Computed values

A nearest-neighbor Au_{Si}–Fe_{i} pair in Si (elemental silicon) (charge +1, spin 1, about Cs symmetry, nucleus: Si with 3 Si at 2.34 to 2.35 Å, 1 Au at 2.48 Å and 1 Fe at 2.85 Å, 2.85 Å from the atom with the most spin) was studied in r2SCAN on HSE06 geometries (remark: may be spin-contaminated), where its Voronoi spin population of the atom equals -0.175 electrons.

Within PBEsol on HSE06 geometries, a nearest-neighbor S_{O}–Cu_{i} pair in monoclinic hafnium(IV) oxide (charge 0, spin 1/2, on the O site with 3 Hf at a mean 2.08 Å, about C1 symmetry, nucleus: Hf with 7 O at 2.08 to 2.28 Å and 1 Cu at 2.65 Å, 2.65 Å from the atom with the most spin) (remark: this charge is never the stable one) is found to have a Voronoi spin population of the atom of 0.142 electrons.